Simulation summary

diamond-cubic Ge in Fd-3m, Y on Ge's site, charge +1, Y relaxed off the site, no free-carrier scattering, 1e20 defects/cm³, 300 K, relaxation-time approximation
functional: r²SCAN + T-matrix and Boltzmann transport
remark: this method missed its lab check on dopants that give free carriers; rough, as an atom is too loosely held to be harmonic; sensitive to a small gap between the defect's levels
frequency at which the cumulative κ<sub>L</sub> reaches 50% of its total: 1.3 THz
MFP at the 50% point of the phonon thermal conductivity accumulation function: 120 nm

cubic AlSb in F-43m, #216, Sb-site N, BTE-RTA at 300 K, neutral defect density of 1e20 cm^-3
functional: HSE06 (partly with r²SCAN force constants) + T-matrix and Boltzmann transport
remark: the same calculation in r2SCAN missed its lab check
frequency at which the cumulative κ<sub>L</sub> reaches 50% of its total: 1.1 THz
MFP at the 50% point of the phonon thermal conductivity accumulation function: 640 nm

wurtzite AlN in P63mc, interstitial W, neutral, 1e20 defects/cm³, 300 K, relaxation-time approximation
functional: HSE06 (partly with r²SCAN force constants) + T-matrix and Boltzmann transport
remark: the same calculation in r2SCAN missed its lab check; from a small supercell, whose images affect the defect strongly
frequency at which the cumulative κ<sub>L</sub> reaches 50% of its total: 3.3 THz
MFP at the 50% point of the phonon thermal conductivity accumulation function: 70 nm

cubic BAs, Cr interstitial, BTE-RTA at 300 K, neutral defect density of 1e20 cm^-3
functional: PBEsol (partly with r²SCAN force constants) + T-matrix and Boltzmann transport
remark: the same calculation in r2SCAN missed its lab check; from a small supercell, whose images affect the defect strongly
frequency at which the cumulative κ<sub>L</sub> reaches 50% of its total: 1.7 THz
MFP at the 50% point of the phonon thermal conductivity accumulation function: 1200 nm

c-In<sub>2</sub>O<sub>3</sub>, RTA solution of the Boltzmann transport equation at 300 K
functional: HSE06 (partly with r²SCAN force constants) + Boltzmann transport (3- and 4-phonon and isotope scattering)
frequency at which the cumulative κ<sub>L</sub> reaches 10% of its total: 0.46 THz
frequency at which the cumulative κ<sub>L</sub> reaches 50% of its total: 1.6 THz
frequency at which the cumulative κ<sub>L</sub> reaches 90% of its total: 4.0 THz

beta-Si<sub>3</sub>N<sub>4</sub>, Si-site vanadium, RTA at 300 K, q = -1, S = 2/2, n<sub>def</sub> = 1×10²⁰ cm⁻³, without phonon–carrier scattering
functional: PBEsol (partly with r²SCAN force constants) + T-matrix and Boltzmann transport
remark: the same calculation in r2SCAN missed its lab check on dopants that give free carriers; the defect's scattering is probably a little low; leaves out scattering by the defect's spin or reorientation; this method makes the pure crystal's conductivity far too high
frequency at which the cumulative κ<sub>L</sub> reaches 50% of its total: 3.0 THz
MFP at the 50% point of the phonon thermal conductivity accumulation function: 210 nm

rhombohedral ZnInGaO<sub>4</sub> in R3m, #160, Zn-site As, modeled as ordered, q = +1 defects at 1E20/cm³, 300 K, single-mode relaxation-time approximation, no phonon scattering by electrons or holes
functional: HSE06 (partly with r²SCAN force constants) + T-matrix and Boltzmann transport
remark: the same calculation in r2SCAN missed its lab check on dopants that give free carriers; the defect's scattering is probably a little low; the real, disordered material conducts heat much less well
frequency at which the cumulative κ<sub>L</sub> reaches 50% of its total: 1.3 THz
MFP at the 50% point of the phonon thermal conductivity accumulation function: 230 nm

alpha-Ga<sub>2</sub>O<sub>3</sub> in R-3c, #167, H interstitial, q = +1, defect density 1×10²⁰ cm⁻³, RTA at 300 K, without phonon-carrier scattering
functional: PBEsol (partly with r²SCAN force constants) + T-matrix and Boltzmann transport
remark: the same calculation in r2SCAN missed its lab check on dopants that give free carriers; the defect's scattering is probably a little low
frequency at which the cumulative κ<sub>L</sub> reaches 50% of its total: 2.4 THz
MFP at the 50% point of the phonon thermal conductivity accumulation function: 63 nm

diamond (C), substitutional Sb dopant, RTA solution at 300 K, charge-neutral centers with 1 unpaired electron, N<sub>def</sub> = 1×10^20 cm^-3
functional: PBEsol (partly with r²SCAN force constants) + T-matrix and Boltzmann transport
remark: the same calculation in r2SCAN missed its lab check; leaves out scattering by the defect's spin or reorientation; rough, as its electronic state depends on the k-points; the force constants are rough; sensitive to a small gap between the defect's levels
frequency at which the cumulative κ<sub>L</sub> reaches 50% of its total: 13 THz
MFP at the 50% point of the phonon thermal conductivity accumulation function: 100 nm

diamond cubic Si in Fd-3m, Fe on Si's site, charge -1, 1 unpaired electron, no free-carrier scattering, 1e20 defects/cm³, 300 K, relaxation-time approximation
functional: r²SCAN + T-matrix and Boltzmann transport
remark: this method missed its lab check on dopants that give free carriers; leaves out scattering by the defect's spin or reorientation; rough, as its electronic state depends on the k-points
frequency at which the cumulative κ<sub>L</sub> reaches 50% of its total: 4.8 THz
MFP at the 50% point of the phonon thermal conductivity accumulation function: 49 nm

cubic MgO in Fm-3m, #225, O vacancy, BTE-RTA at 300 K, neutral defect density of 1e20 cm^-3
functional: r²SCAN + T-matrix and Boltzmann transport
remark: this method missed its lab check; the change in the bonds probably reaches beyond the atoms calculated; a lower structure may have been missed; this charge state may not be the stable one
frequency at which the cumulative κ<sub>L</sub> reaches 50% of its total: 6.3 THz
MFP at the 50% point of the phonon thermal conductivity accumulation function: 39 nm

3C-SiC in F-43m, #216, Zn interstitial, q = +2, defect density 1×10²⁰ cm⁻³, RTA at 300 K, without phonon-carrier scattering
functional: PBEsol (partly with r²SCAN force constants) + T-matrix and Boltzmann transport
remark: the same calculation in r2SCAN missed its lab check on dopants that give free carriers; the defect's scattering is probably a little low; may not be converged in the phonon mesh
frequency at which the cumulative κ<sub>L</sub> reaches 50% of its total: 2.1 THz
MFP at the 50% point of the phonon thermal conductivity accumulation function: 1600 nm

zinc-blende AlAs in F-43m, interstitial O, neutral, 1e20 defects/cm³, 300 K, relaxation-time approximation
functional: PBEsol (partly with r²SCAN force constants) + T-matrix and Boltzmann transport
remark: the same calculation in r2SCAN missed its lab check; from a small supercell, whose images affect the defect strongly; rough, as an atom is too loosely held to be harmonic
frequency at which the cumulative κ<sub>L</sub> reaches 50% of its total: 1.5 THz
MFP at the 50% point of the phonon thermal conductivity accumulation function: 430 nm

zinc-blende GeSi in F-43m, N on Ge's site, ordered model, neutral, 1 unpaired electron, N relaxed off the site, 1e20 defects/cm³, 300 K, relaxation-time approximation
functional: PBEsol (partly with r²SCAN force constants) + T-matrix and Boltzmann transport
remark: the same calculation in r2SCAN missed its lab check; leaves out scattering by the defect's spin or reorientation; from a small supercell, whose images affect the defect strongly; the real, disordered material conducts heat much less well
frequency at which the cumulative κ<sub>L</sub> reaches 50% of its total: 1.2 THz
MFP at the 50% point of the phonon thermal conductivity accumulation function: 910 nm

zinc blende InAs, In-site Ta, q = +2, defect density 1×10²⁰ cm⁻³, RTA at 300 K, without phonon-carrier scattering
functional: r²SCAN + T-matrix and Boltzmann transport
remark: this method missed its lab check on dopants that give free carriers; the defect's scattering is probably a little low; the change in the bonds probably reaches beyond the atoms calculated; the host's gap nearly or wholly closes in this functional
frequency at which the cumulative κ<sub>L</sub> reaches 50% of its total: 0.91 THz
MFP at the 50% point of the phonon thermal conductivity accumulation function: 350 nm

wurtzite ZnO in P6<sub>3</sub>mc, #186, Zn-site Y, q = +1, defect density 1×10²⁰ cm⁻³, RTA at 300 K, without phonon-carrier scattering
functional: PBEsol (partly with r²SCAN force constants) + T-matrix and Boltzmann transport
remark: the same calculation in r2SCAN missed its lab check on dopants that give free carriers; the defect's scattering is probably a little low
frequency at which the cumulative κ<sub>L</sub> reaches 50% of its total: 2.3 THz
MFP at the 50% point of the phonon thermal conductivity accumulation function: 60 nm